Simulation summary

HSE06 on r2SCAN geometries gives an H atom (neighbours Zn at 1.71 Å (which has 4 O), In at 2.21 Å (5 O); nearest O at 2.57 and 2.63 Å) with the most spin in its sphere at interstitial H (charge 0; as H on metal; nearest metals Zn at 1.7 Å, In at 2.2 Å, Ga at 2.7 Å, Ga at 3.1 Å and Ga at 3.2 Å) in amorphous InGaZnO4 (remark: a learned potential made the glass; the structure isn't a minimum in HSE06; this form is never the stable one in HSE06) an isotropic ¹H HFCC of 816 MHz, a principal hyperfine parameter Aii of ¹H (smallest in magnitude) of 812 MHz, a middle eigenvalue of the ¹H hyperfine matrix (ordered by magnitude) of 814 MHz and a principal hyperfine parameter Aii of ¹H (largest in magnitude) of 820 MHz.